Simulation summary

Task: estimate the HSE06 result for Os substituting for In in bixbyite In2O3 (charge +1, spin 1, on the In site with 6 O at a mean 2.18 Å, about Ci symmetry, nucleus: In with 6 O at 2.12 to 2.22 Å, 3.83 Å from the atom with the most spin, mean of 4 alike) (remark: rough, as it's sensitive to the k-mesh; the isotropic part lacks core polarization).
Answer: ¹¹⁵In isotropic hyperfine constant 6.68 MHz and ¹¹⁵In dipolar hyperfine coupling T (A∥ = A_iso + 2T) 0.53 MHz